First-principles data

1. hydroxylated α-cristobalite SiO2(101) (single silanols, 4.9 OH/nm²), reaction Sn-O-H* + ZrCl4 → Sn-O-ZrCl3* + HCl (next cycle's ligand exchange; following O-H* + SnCl4 → O-SnCl3* + HCl and then O-SnCl3* + H2O → O-SnCl2(OH)* + HCl and then O-SnCl2(OH)* + H2O → O-SnCl(OH)2* + HCl and then O-SnCl(OH)2* + H2O → O-Sn(OH)3* + HCl; the grafted Sn is bonded to one O and one OH of the surface), A_cell = 1.63 nm²: HSE06-D3(BJ)//r2SCAN+rVV10 with a ωB97M-V cluster correction (remark: not checked against measurements; includes a rearrangement of the surface; the starting surface has a lower form) adsorption energy before reaction (negative if bound) -1.97 eV
2. OH- and H-passivated Si(100)-2×1 with one of each per dimer, lined up on opposite sides of the dimer row, reaction O-H* + Si2Cl6 → O-Si(SiCl3)Cl2* + HCl (first ligand exchange; SiCl3 = trichlorosilyl), A_cell = 1.18 nm²: r2SCAN+rVV10 (remark: not checked against measurements) adsorption energy before reaction (negative if bound) -0.65 eV, reaction energy (from the separated reactants to the separated products) -0.64 eV, reaction energy (from the separated reactants to the adsorbed products, before desorption) -0.79 eV, desorption energy of the gaseous product 0.15 eV
3. hydroxyl-terminated m-HfO2(-111) with 2.3 terminal and 2.3 bridging OH groups per nm², etch step HBr(g) → Br (on 1 Hf) + H (on 1 O), with the surface's H-O formed, and O-H parted (HBr splitting its H-Br bond, starting over Hf and O), 1.31 nm² slab cell: r2SCAN+rVV10 (remark: not checked against measurements) adsorption energy before reaction (negative if bound) -0.62 eV, reaction energy (from the separated reactants to the product) -1.74 eV
4. bare monoclinic WO3(001), reaction ZnEt2 → ZnEt* + Et* (dissociative adsorption), 1.08 nm² cell: HSE06-D3(BJ)//r2SCAN+rVV10 (remark: not checked against measurements; crowded by its periodic images) adsorption energy before reaction (negative if bound) -1.05 eV